DFT results

compound & space group & system & method & vacuum work function [eV] \\
\hline
CaPtGeSi2 & I4mm & (100) surface, 12.8 Å film & DFT-r2SCAN & 4.15 \\
LaCoPdP₂ & - & (110) slab, approximately 8 Å in thickness, {100}-oriented with respect to the parent tetragonal axes & DFT-HSE06 & 4.05 \\